We ran DFT-HSE06 on vacancy-mediated phosphorus diffusion on the silicon sublattice in SiC in P6_3mc (4H, 2- charge state, unpaired electrons: 1) and found that its migration energy for two-dimensional diffusion in the (0 0 1) plane is 3.56 eV and its peak energy of the highest guest-atom jump is 3.56 eV.

When interstitial tantalum (Ta_i) diffusion in zirconium oxide ZrO2 (monoclinic, 5+ charge state) is calculated with RPA+ on HSE06's orbitals (remark: The lowest form's or the saddle's largest moves, in the smaller cell and then in HSE06, add up to over 0.8 Å, so HSE06's value is less sure; In earlier runs, with structures that HSE06 relaxed itself, its barrier was 2.10 eV, so r2SCAN's may not suit this or the later methods; this method missed its lab check), the migration barrier along [1 0 1] is 2.23 eV.

We ran RPA+ on HSE06's orbitals on interstitial palladium (Pd_i) diffusion in aluminum arsenide AlAs (zinc-blende, neutral charge state) (remark: The lowest form's or the saddle's largest moves, in the smaller cell and then in HSE06, add up to over 0.8 Å, so HSE06's value is less sure) and found that its ΔE_m for three-dimensional migration is 0.13 eV.

We ran DFT-r2SCAN on interstitial hydrogen (H_i) diffusion in aluminum oxide Al2O3 in R-3c (corundum, 1- charge state) and found that its ΔE_m for 3D migration is 1.46 eV.

We ran DFT-HSE06 on interstitial iron (Fe_i) diffusion in tungsten sulfide WS2 in P6_3/mmc (bulk 2H, 1+ charge state, unpaired electrons: 3) and found that its migration energy for two-dimensional diffusion in the (0 0 1) plane is 0.40 eV.

We ran r2SCAN on a learned potential's paths on oxygen vacancy hopping in LaCrOS2 in Pnma (ion charge: -2, path: the easiest) and found that its migration energy barrier is 1.25 eV.

We ran HSE06 on a learned potential's paths on Be migration by the vacancy mechanism in BeAs2 in C2/c (path: the easiest) and found that its migration energy barrier is 1.79 eV.

We ran RPA+ on r2SCAN's orbitals on interstitial silver (Ag_i) diffusion in BN (hexagonal, 1+ charge state) (remark: In this method r2SCAN's two structures are level within 0.03 eV, so they probably aren't its own minimum and saddle, and its own barrier may be higher; this method missed its lab check) and found that its barrier height for (0 0 1) in-plane migration is 0.02 eV.